Computed values

Task: estimate the r²SCAN+rVV10 result for NaLiTlMgSbSe4 (space group P63mc).
Answer: atomic volume 25.0 A^3/atom

Task: estimate the r²SCAN result for Ti2Nb2Re2HgBi (001) (space group Pmma) (slab: large).
Answer: E_ads(H) from r2SCAN 0.49 eV